crystal & system & theory & remark & result \\
\hline
a-InZnO (In:Zn = 5:1) & O atom (bonded to 4 In at 2.07 to 2.41 Å), melt-quench model no. 5, without defects & r²SCAN with semicore states & such values missed their lab check; a learned potential made the glass; the sign means little, as η is near 1 & quadrupole coupling C_Q of ¹⁷O 2.69 MHz \\
In-Ga-Zn oxide (amorphous, 2:3:1 metal atomic ratio) & O atom (bonded to 3 In and 1 Zn; 3.48 Å from the defect) at interstitial H (charge -1; as H on metal; nearest metals In at 1.8 Å, Zn at 1.9 Å, Ga at 2.3 Å, In at 2.6 Å and In at 3.5 Å) & HSE06 on r²SCAN geometries & such values missed their lab check; a learned potential made the glass; usually not the lowest form at this charge; includes a lasting rearrangement of the glass & quadrupole coupling C_Q of ¹⁷O 1.21 MHz \\
amorphous InGaZnO4 of low density (5.53 g/cm³) & O atom (bonded to 1 In and 2 Ga; 2.78 Å from the defect) at an O vacancy holding two H (charge 0; as two H on metals; the missing O was bonded to 3 In and 1 Ga; nearest metals Ga at 1.9 Å, In at 2.3 Å, In at 2.4 Å, In at 2.8 Å and Zn at 3.3 Å) & DFT (r2SCAN) & such values missed their lab check; a learned potential made the glass; includes a lasting rearrangement of the glass & quadrupole coupling C_Q of ¹⁷O 5.47 MHz; field-gradient asymmetry η 0.21 \\
In-Ga-Zn oxide (amorphous, 2:1:3 metal atomic ratio) & O atom (bonded to 1 In, 1 Ga and 2 Zn at 1.85 to 2.32 Å), melt-quench model no. 6, without defects & r²SCAN with semicore states & such values missed their lab check; a learned potential made the glass & quadrupole coupling C_Q of ¹⁷O 2.72 MHz \\
amorphous Ga-Zn oxide (Ga:Zn = 1:5) & O atom (bonded to 3 Ga at 1.86 to 1.92 Å), defect-free, quenched sample 3 & LAK on r²SCAN geometries & such values missed their lab check; a learned potential made the glass & quadrupole coupling C_Q of ¹⁷O 5.85 MHz \\
amorphous In-Ga-Zn oxide (In:Ga:Zn = 3:2:1) & O atom (bonded to 2 In and 2 Ga; 3.27 Å from the defect) at an O vacancy with one H 3.5 Å away (charge -1; as H on metal; the missing O was bonded to 1 Ga and 3 Zn; the metals nearest to the vacant site are Zn at 1.5 Å, Ga at 1.7 Å, Zn at 2.0 Å, In at 3.3 Å and Ga at 3.5 Å) & DFT (r2SCAN) & such values missed their lab check; a learned potential made the glass; metals trap two of the electrons, and in HSE06 such forms are almost never as stable as charge +1 & quadrupole coupling C_Q of ¹⁷O -1.72 MHz; field-gradient asymmetry η 0.59 \\
a-GaZnO (Ga:Zn = 2:1) & O atom (bonded to 2 Ga and 1 Zn at 1.84 to 1.99 Å) (the higher in coupling of 2 such), melt-quench model no. 4, without defects & r²SCAN with semicore states & such values missed their lab check; a learned potential made the glass & quadrupole coupling C_Q of ¹⁷O 5.13 MHz \\
In-Ga-Zn oxide (amorphous, 1:3:6 metal atomic ratio) & O atom (bonded to 2 Ga and 1 Zn; 3.24 Å from the defect) at an O vacancy holding one H (charge +1; as H on metal; the missing O was bonded to 1 Ga and 3 Zn; nearest metals Zn at 1.6 Å, Ga at 2.3 Å, Zn at 2.5 Å, Ga at 3.0 Å and Zn at 3.2 Å) & DFT (r2SCAN) & such values missed their lab check; a learned potential made the glass & quadrupole coupling C_Q of ¹⁷O 4.49 MHz; field-gradient asymmetry η 0.61 \\
In-Ga-Zn oxide (amorphous, 5:1:3 metal atomic ratio) & O atom (bonded to 2 In and 2 Zn; 2.95 Å from the defect) at interstitial H (charge -1; as H on metal; nearest metals In at 1.8 Å, In at 1.9 Å, Zn at 2.7 Å, Zn at 3.4 Å and In at 3.4 Å) & HSE06 on r²SCAN geometries & such values missed their lab check; a learned potential made the glass; usually not the lowest form at this charge; includes a lasting rearrangement of the glass; the sign means little, as η is near 1 & quadrupole coupling C_Q of ¹⁷O 1.99 MHz \\
amorphous In-Ga-Zn oxide (In:Ga:Zn = 1:4:1) & O atom (bonded to 2 Ga and 1 Zn; 3.85 Å from the defect) at interstitial H (charge -1; as a hydroxyl; nearest metals Ga at 2.5 Å, Zn at 2.7 Å, In at 2.7 Å, Ga at 3.0 Å and In at 3.0 Å) & DFT (r2SCAN) & such values missed their lab check; a learned potential made the glass; it may ionize in a larger cell; metals trap two of the electrons, and in HSE06 such forms are almost never as stable as charge +1; includes a lasting rearrangement of the glass & quadrupole coupling C_Q of ¹⁷O 5.10 MHz; field-gradient asymmetry η 0.49 \\
amorphous In-Zn oxide (In:Zn = 1:3) & O atom (bonded to 1 In and 3 Zn; 3.43 Å from the defect) at an O vacancy holding one H (charge +1; as H on metal; the missing O was bonded to 1 In and 3 Zn; nearest metals Zn at 1.8 Å, Zn at 2.0 Å, In at 2.4 Å, Zn at 2.5 Å and Zn at 3.0 Å) & HSE06 on r²SCAN geometries & such values missed their lab check; a learned potential made the glass & quadrupole coupling C_Q of ¹⁷O 3.49 MHz \\
a-InGaO (In:Ga = 3:1) & O atom (of a hydroxyl; neighbours Ga at 1.94 Å (which has 4 O), In at 2.29 Å (5 O), In at 2.35 Å (6 O); H at 0.978 Å; 0.98 Å from the defect) at interstitial H (charge +1; as a hydroxyl; nearest metals Ga at 2.4 Å, In at 2.6 Å, In at 2.7 Å, In at 3.4 Å and In at 3.6 Å) & DFT (r2SCAN) & such values missed their lab check; a learned potential made the glass & quadrupole coupling C_Q of ¹⁷O -6.06 MHz; field-gradient asymmetry η 0.62 \\
a-GaZnO (Ga:Zn = 1:1) & O atom (neighbours Ga at 1.89 Å (which has 4 O), Ga at 1.90 Å (4 O), Ga at 1.99 Å (4 O), Zn at 2.48 Å (4 O); 2.62 Å from the defect) at an O vacancy (charge +2; the missing O was bonded to 1 Ga and 3 Zn; nearest metals Ga at 2.2 Å, Zn at 2.7 Å, Zn at 2.8 Å, Zn at 2.8 Å and Zn at 3.1 Å) & DFT (r2SCAN) & such values missed their lab check; a learned potential made the glass; includes a lasting rearrangement of the glass & quadrupole coupling C_Q of ¹⁷O 3.12 MHz; field-gradient asymmetry η 0.37 \\
a-InGaO (In:Ga = 1:2) & O atom (bonded to 2 In and 2 Ga; 3.18 Å from the defect) at an O vacancy holding one H (charge -1; as H on metal; the missing O was bonded to 3 Ga; nearest metals Ga at 1.6 Å, In at 2.2 Å, Ga at 2.3 Å, Ga at 2.9 Å and Ga at 3.4 Å) & HSE06 on r²SCAN geometries & such values missed their lab check; a learned potential made the glass; metals trap two of the electrons, and in HSE06 such forms are almost never as stable as charge +1 & quadrupole coupling C_Q of ¹⁷O 1.81 MHz \\
a-GaZnO (Ga:Zn = 5:1) & O atom (bonded to 3 Ga; 3.24 Å from the defect) at interstitial H (charge -1; as a hydroxyl; nearest metals Ga at 2.4 Å, Ga at 2.5 Å, Ga at 2.5 Å, Ga at 2.7 Å and Ga at 2.9 Å) & HSE06 on r²SCAN geometries & such values missed their lab check; a learned potential made the glass; metals trap two of the electrons; includes a lasting rearrangement of the glass & quadrupole coupling C_Q of ¹⁷O 4.24 MHz \\
a-InGaO (In:Ga = 2:1) & O atom (bonded to 3 In; 2.69 Å from the defect) at an O vacancy holding one H (charge +1; as H on metal; the missing O was bonded to 2 In and 2 Ga; nearest metals Ga at 2.0 Å, In at 2.0 Å, In at 2.2 Å, Ga at 2.5 Å and Ga at 3.7 Å) & HSE06 on r²SCAN geometries & such values missed their lab check; a learned potential made the glass & quadrupole coupling C_Q of ¹⁷O 5.15 MHz \\